{"formula": "Hf6O", "sg": "P-31c, No. 163", "case": "biaxially strained by -1% in the (0001) plane", "xc": "PET-OMat-S (machine-learned potential)", "E(ε) − E(0) [meV per atom]": 3.006, "⟨σ_∥⟩ (tension positive) [GPa]": -2.495}
{"formula": "NiScBaF7", "sg": "C2/c, No. 15", "xc": "r2SCAN", "calculated E_g sampled on the k-grid (possibly larger than the full-zone gap, set to 0 when less than 0.1 eV) [eV]": 2.22}